{"formula": "orthorhombic AgZnGaSe3", "sg": "C2221", "case": "temperature: 900, bands: hse06, carriers: electrons, doping: 19", "xc": "strained cells' levels (r2SCAN, without spin-orbit coupling)", "electron deformation potential [eV]": 5.9}
{"formula": "monoclinic Ge3AsP2", "sg": "C2/m", "xc": "strained cells' levels (r2SCAN, without spin-orbit coupling)", "electron deformation potential [eV]": 2.9}
{"formula": "monoclinic K2Sb4S7", "sg": "C2/c", "xc": "strained cells' levels (r2SCAN, without spin-orbit coupling)", "electron deformation potential [eV]": 2.9}
{"formula": "orthorhombic silicon monotelluride", "sg": "Cmc21", "xc": "strained cells' levels (r2SCAN, without spin-orbit coupling)", "electron deformation potential [eV]": 3.3}
{"formula": "orthorhombic barium digermanide", "sg": "Pnma", "xc": "strained cells' levels (r2SCAN, without spin-orbit coupling)", "electron deformation potential [eV]": 2.2}
{"formula": "MgGeAs2", "sg": "I-42d", "xc": "strained cells' levels (r2SCAN, without spin-orbit coupling)", "electron deformation potential [eV]": 3.1}
{"formula": "cubic sodium tetraselenoantimonate", "sg": "I-43m", "xc": "strained cells' levels (r2SCAN, without spin-orbit coupling)", "electron deformation potential [eV]": 0.8}
{"formula": "zinc-blende CdTe", "sg": "F-43m", "case": "temperature: 600, bands: hse06, carriers: electrons, doping: 19", "xc": "strained cells' levels (r2SCAN, without spin-orbit coupling)", "electron deformation potential [eV]": 5.3}
{"formula": "SnGeO4", "sg": "Cmmm", "xc": "strained cells' levels (r2SCAN, without spin-orbit coupling)", "electron deformation potential [eV]": 11.8}
{"formula": "monoclinic AgMg2InSe4", "sg": "Cm", "xc": "strained cells' levels (r2SCAN, without spin-orbit coupling)", "electron deformation potential [eV]": 2.8}
{"formula": "rhombohedral HgZnSeS", "sg": "R3m", "xc": "strained cells' levels (r2SCAN, without spin-orbit coupling)", "electron deformation potential [eV]": 5.4}
{"formula": "LiCd2InTe4", "sg": "I-42m", "xc": "strained cells' levels (r2SCAN, without spin-orbit coupling)", "electron deformation potential [eV]": 3.9}
{"formula": "tetragonal Cd2SiS4", "sg": "I-4", "case": "temperature: 600, bands: hse06, carriers: electrons, doping: 19", "xc": "strained cells' levels (r2SCAN, without spin-orbit coupling)", "electron deformation potential [eV]": 3.6}
{"formula": "orthorhombic K2AgSb", "sg": "Cmcm", "xc": "strained cells' levels (r2SCAN, without spin-orbit coupling)", "electron deformation potential [eV]": 1.3}
{"formula": "tetragonal CdIn2GeN4", "sg": "I-42m", "xc": "strained cells' levels (r2SCAN, without spin-orbit coupling)", "electron deformation potential [eV]": 4.0}
{"formula": "cubic ordered Mg0.75Zn0.25S", "sg": "P-43m", "xc": "strained cells' levels (r2SCAN, without spin-orbit coupling)", "electron deformation potential [eV]": 3.3}